Formula & Symmetry & System & Functional & Remark & Result \\
\hline
monoclinic ordered MoS$_{1.5}$Se$_{0.5}$ & P2$_1$/m & - & rev-vdW-DF2 & - & V/N 18.6 Å^3/atom \\
chromium thiophosphate (CrPS$_4$) & - & sheet & PET-OMat-S (machine-learned potential) & - & heat of formation -0.46 eV per atom \\
orthorhombic SrPbTi$_2$O$_6$ & Pmm2 & - & DFT (r2SCAN) & - & V/N 12.4 Å^3/atom \\
hexagonal La$_3$Ag & P6$_3$/mmc & - & DFT-PBEsol & - & calculated density 7.554 g/cm³; mean nearest-neighbour distance 3.239 Å; a 7.157 Å; cell length c 5.199 Å; mean Ag-site bond distance (CN = 12) 3.410 Å \\
monoclinic ZrPtS$_4$ & C2/m & +0.8% uniaxial strain along [001] & PET-OMAD-S+D3(BJ) (machine-learned potential) & - & V/N 18.7 Å^3/atom \\
tetragonal CaSn$_2$ZnO$_4$ & I4mm & +2% biaxial strain in the (001) plane & PBE+D3(BJ) & - & V/N 17.7 Å^3/atom \\
tetragonal IrCo$_2$Ni & P4/mmm & - & DFT-PBEsol & not the ground state & mean density of states in a window of roughly ±0.2 eV centred on E$_F$ 1.518 states/eV per atom; mean magnitude of the group velocity on the Fermi surface 2.622 10⁵ m/s; degree of spin polarisation around E$_F$ -30.91 %; largest single-site spin moment (m$_{max}$) 1.387 μB; orientationally averaged unscreened plasma frequency 5.968 eV; in-plane Drude plasma frequency 6.381 eV \\
orthorhombic TaIr$_2$WO$_8$ & Cmm2 & - & DFT (r2SCAN) & - & V/N 11.3 Å^3/atom \\
tetragonal rutile vanadium dioxide & - & +1% uniaxial strain along [100] & DFT-PBEsol & - & mean density of states in a window of roughly ±0.2 eV centred on E$_F$ 0.506 states/eV per atom; degree of spin polarisation around E$_F$ 82.40 %; largest single-site spin moment (m$_{max}$) 0.800 μB; energy relative to the unstrained structure 0.435 meV atom⁻¹; uniaxial tensile stress (negative in compression) 1.484 GPa \\
monoclinic In$_3$Se$_2$S & Cm & +2% biaxial strain in the (100) plane & PBE+D3(BJ) & - & hole effective mass (harmonic mean over directions) 0.146 m_0; energy relative to the unstrained structure 3.684 meV atom⁻¹; average of the two in-plane principal stresses (tension taken as positive) 1.006 GPa \\
rhombohedral Si$_5$C$_3$Ge$_2$ & R3m & - & PET-OMAD-S (machine-learned potential) & - & lowest optical phonon frequency at Γ (imaginary shown as negative) 72.13 cm-1 \\
orthorhombic KO$_3$Cl & Pnma & +6.75% shear strain between [001] and [100] & DFT-PBE & - & m$_e$* 3.93 m_0 \\
hexagonal InGaSeTe & P$\bar{6}$m2 & - & PET-OMat-S+D3(BJ) (machine-learned potential) & - & lowest optical phonon frequency at Γ (imaginary shown as negative) 18.31 cm-1 \\
tetragonal calcium peroxide (CaO$_2$) & I4/mmm & - & DFT (LDA) & - & theoretical smallest direct gap 2.928 eV \\
trigonal ReW$_3$Se$_4$Te$_4$ & P3m1 & - & DFT (r2SCAN) & doubtful: it includes the strain energy of another functional's geometry & heat of formation -0.22 eV per atom \\
monoclinic ordered Si$_{0.5}$Ge$_{0.5}$ & P2$_1$/m & +1.2% biaxial strain in the (001) plane & DFT-PBE & - & distance from Si to its farthest first-shell neighbor 2.453 Å; perpendicular strain ε$_⊥$ along the (001) normal -0.500 % \\